PBE+D3(BJ) run on Ga2TeSe (space group P-3m1), sheet, 3 layers (remark: doubtful) finished: electron affinity = 4.35 eV
PBE0@PBE run on B2AlN3 (space group I-4m2), (100) surface, 8.2 Å film finished: electron affinity = 3.21 eV
HSE06@PBE run on (0001)-oriented β-Si3N4 surface, t_film = 4.4 Å finished: electron affinity = 4.15 eV; vs observed: Si3N4 (amorphous): electron affinity 2.1 eV
PBE run on Al3N2As, (100)-cut slab, around 10 Å in thickness, indices relative to the ordered structure's axes finished: electron affinity = 3.80 eV
LDA run on γ-GaSe (space group R3m), two-dimensional structure, 4-layer stack (remark: doubtful) finished: electron affinity = 4.55 eV; vs observed: GaSe (phase not stated): electron affinity 3.35 eV
PBE run on WMoSeS2Te, sheet (remark: doubtful) finished: electron affinity = 4.52 eV
PBE+D3(BJ) run on alpha-MgCl2 (space group R-3m), sheet, 3 layers finished: electron affinity = 2.30 eV
LDA run on (001)-oriented HfOS surface (space group P213), t_film = 11.3 Å finished: electron affinity = 3.20 eV